Computed values

## Cu(111) (clean surface), ordered monolayer of the thiol C11H22S (R-SH → RS* + ½ H2, R = undec-10-enyl), 4.55 molecules per nm², 1 per cell
optB88-vdW on rev-vdW-DF2 geometries results
remark: this kind of calculation missed its lab check; without the metal adatoms that real thiolates bind; such changes were mostly too negative; noisy by about 0.05 eV
change in work function on coating: -0.73 eV

## hydroxyl-terminated α-Al2O3(0001) (bridging OH, 15.3 nm⁻²), ordered monolayer of the silanetriol C11H26O3Si (O-H* + R-Si(OH)3 → O-Si(OH)2R* + H2O, R = undecyl), 3.41 molecules per nm², 2 per cell
rev-vdW-DF2 results
remark: this kind of calculation missed its lab check; such changes were mostly too negative; the silanes aren't cross-linked
change in work function on coating (the step in the vacuum level, with no band bending): 1.48 eV